DFT results

With a search for hops corrected in HSE06 (with a learned potential, which alone relaxed some or all structures), we obtain for Ba2NiWO6 in Fm-3m (ion: O, by: vacancy, directions: 3) (remark: here with no correction for the supercell's size) a V_O diffusion barrier E_mig for transport in all three directions at the HSE06 level of 1.57 eV.
Calculations on MnZrO3 in R3c with HSE06 (on a learned potential's structures, which DFT didn't relax again where its forces were small, with any size correction from that potential's own relaxations, and in HSE06's lattice) (remark: here with no correction for the supercell's size) yield a V_O diffusion barrier E_mig for transport in all three directions at the HSE06 level of 0.73 eV.
Calculations on perovskite SrCeO3 with a search for hops corrected in HSE06 (with a learned potential, which alone relaxed some or all structures) yield a V_O diffusion barrier E_mig for transport in all three directions at the HSE06 level of 0.37 eV.
With HSE06 (on a learned potential's structures, which DFT didn't relax again where its forces were small, with any size correction from that potential's own relaxations, and in HSE06's lattice), we obtain for Ba3Ti2O7 in I4/mmm (ion: O, by: vacancy, directions: 3) (remark: here with no correction for the supercell's size) a V_O diffusion barrier E_mig for transport in all three directions at the HSE06 level of 2.36 eV.
With HSE06 (on a learned potential's structures, which DFT didn't relax again where its forces were small, with any size correction from that potential's own relaxations, and in HSE06's lattice), we obtain for BiGaO4 in Cmmm (remark: here with no correction for the supercell's size) a V_O diffusion barrier E_mig for transport in all three directions at the HSE06 level of 1.80 eV.
Calculations on double perovskite Sr2NiTeO6 in C2/m with HSE06 (on a learned potential's structures, which DFT didn't relax again where its forces were small, with any size correction from that potential's own relaxations, and in HSE06's lattice) (remark: here with no correction for the supercell's size) yield a V_O diffusion barrier E_mig for transport in all three directions at the HSE06 level of 1.70 eV.
With HSE06 (on a learned potential's structures, which DFT didn't relax again where its forces were small, with any size correction from that potential's own relaxations, and in HSE06's lattice), we obtain for FeTiSbO6 in P42nm (remark: here with no correction for the supercell's size) a V_O diffusion barrier E_mig for transport in all three directions at the HSE06 level of 1.73 eV.
Calculations on BaY2O4 in Pnma (ion: O, by: vacancy, directions: 3) with a search for hops corrected in HSE06 (with a learned potential, which alone relaxed some or all structures) (remark: here with no correction for the supercell's size) yield a V_O diffusion barrier E_mig for transport in all three directions at the HSE06 level of 1.39 eV.
Calculations on CuGa2O4 in I41/amd (ion: O, by: vacancy, directions: 3) with a search for hops corrected in HSE06 (with a learned potential, which alone relaxed some or all structures) yield a V_O diffusion barrier E_mig for transport in all three directions at the HSE06 level of 0.75 eV.
With HSE06 (on a learned potential's structures, which DFT didn't relax again where its forces were small, with any size correction from that potential's own relaxations, and in HSE06's lattice), we obtain for Sr2NiMoO6 in C2/m (ion: O, by: vacancy, directions: 3) (remark: here with no correction for the supercell's size) a V_O diffusion barrier E_mig for transport in all three directions at the HSE06 level of 1.41 eV.
With a search for hops corrected in HSE06 (with a learned potential, which alone relaxed some or all structures), we obtain for Sr3MgTa2O9 in P-3m1 a V_O diffusion barrier E_mig for transport in all three directions at the HSE06 level of 1.57 eV.